Computed values

With SevenNet-l3i5 (machine-learned potential), we obtain for a neutral indium vacancy in Mg₆LaIn₂ [P4/mmm] (36-atom simulation cell, with respect to the elemental phases) a defect formation energy of 0.84 eV.

With GGA-PBEsol, we obtain for the (110) surface of CoGaGe [F-43m] (11.8 Å film) a density of states within about 0.2 eV of the Fermi level of 0.698 states/eV per atom.

With DSH, we obtain for monoclinic indium orthotantalate a calculated widest gap near the Fermi level of 6.386 eV and a calculated gap between filled and empty levels of 6.386 eV.

With PET-OMAD-S (machine-learned potential), we obtain for a neutral yttrium vacancy (next to 3 Ga and 5 Zn) in Y₄Zn₃Ga [R-3m] (32-atom simulation cell, with respect to the elemental phases) a defect formation energy of 2.24 eV.

Calculations on selenium on the sulfur site (site 4 of 4) in TaSn₃S₈ [P-3m1] (on 1 of 24 sublattice sites) with r²SCAN+D3(BJ) yield a lattice constant a of 3.594 Å, a lattice constant c of 23.83 Å, a mean distance from the doped site to its 3 nearest neighbours of 2.658 Å and a change in volume per atom of 0.650 %.

With r2SCAN meta-GGA, we obtain for the (11-20) face of Ta₂WMoC₄ [P3m1] (7.4-Å-thick slab) a density of states within about 0.2 eV of the Fermi level of 0.499 states/eV per atom.

With EV93, we obtain for molybdenum on the silver site (5-fold site) in Ag₆GeSO₈ [I4₁/amd] (on 1 of 12 sublattice sites) a net spin moment of the cell of 0.998 μB and a largest spin moment on one atom of 0.727 μB.

Calculations on sulfur on the oxygen site (next to 4 Al) in magnesium aluminium oxide [Cmcm] (with 6.25% sulfur) with rev-vdW-DF2 yield a calculated widest gap near the Fermi level of 3.885 eV and a calculated gap between filled and empty levels of 3.885 eV.

With rVV10, we obtain for AsNbO₄ [P-1] a calculated band gap of 2.59 eV.

Calculations on gallium on the germanium site in Ni₅Al₂Ge [C2/m] (on 1 of 4 sublattice sites) with HSE06 hybrid DFT yield a substitution energy of -0.29 eV.

Calculations on Sn₂TiS₄TeSe [Cm] with rMS-RPBEl (remark: doubtful: it includes the strain energy of another functional's geometry) yield an energy of formation of -0.49 eV per atom.

Calculations on TaRhNi₄ [F-43m] with r2SCAN meta-GGA yield a bulk modulus of 260 GPa.

With r2SCAN meta-GGA, we obtain for germanium on the aluminum site in Heusler TiCo₂Al [Fm-3m] (on 1 of 8 sublattice sites) a substitution energy of 0.25 eV.

Calculations on hafnium on the vanadium site (site 1 of 4) in ZrTi₃V₈ [P3m1] (on 1 of 24 sublattice sites) with r²SCAN+rVV10 yield a substitution energy of 0.78 eV.

With SOGGA, we obtain for aluminum on the gallium site in Y₂GaTe [C2/c] (on 1 of 10 sublattice sites) (remark: doubtful: it includes the strain energy of another functional's geometry) a substitution energy of 0.55 eV.

Calculations on a neutral lead-on-phosphorus antisite defect in PbGeP₂O₈ [C2/c] (48-atom simulation cell, with respect to the elemental phases) with r2SCAN meta-GGA yield a defect formation energy of 9.38 eV.

With GGA-PBEsol, we obtain for WRu₁₂ [Im-3] (remark: without LO-TO splitting) a top optical phonon of 251 cm⁻¹.

Calculations on the (110) surface of Cs5AgBr4 [I4/mmm] (14.5 Å film) with TM yield an electron affinity of 1.75 eV.

With r²SCAN-L, we obtain for a neutral selenium-on-indium antisite defect in In₂TeSe [R-3m] (28-atom supercell) a density of states within about 0.4 eV of the Fermi level of 0.422 states/eV per atom.

With r²SCAN+SOC, we obtain for the (001) surface of SrMg2Rh [Cmcm] (12.0 Å film) a density of states within about 0.2 eV of the Fermi level of 0.422 states/eV per atom.

Calculations on BaLaMn2S5 [P4/mmm] with HSE06 hybrid DFT (remark: not the ground state) yield a density of states within about 0.4 eV of the Fermi level of 0.128 states/eV per atom, a spin polarisation near the Fermi level of 97.88 % and a largest spin moment on one atom of 4.216 μB.

Calculations on BeZn₃SeTe₃ [Cm] with PET-OMAD-S (machine-learned potential) yield a shear modulus (Hill average) of 26.54 GPa, a Young's modulus (Hill average) of 68.38 GPa, a Poisson's ratio (Hill average) of 0.288, a longitudinal speed of sound in a polycrystal of 4.019 km/s, a transverse speed of sound in a polycrystal of 2.192 km/s and an elastic Debye temperature of 248.7 K.

Calculations on the (101) face of CaFe₂Si₂ [I4/mmm] (3.6-Å-thick slab) with r2SCAN meta-GGA yield a mean distance to the nearest neighbour of 2.410 Å, a distance between the film's outermost nuclei of 2.984 Å and a shortest distance between two atoms of 2.261 Å.

Calculations on Fe₃Al₂Si [P6₃/mmc] with GGA-PBEsol (remark: without LO-TO splitting) yield a top optical phonon of 502 cm⁻¹.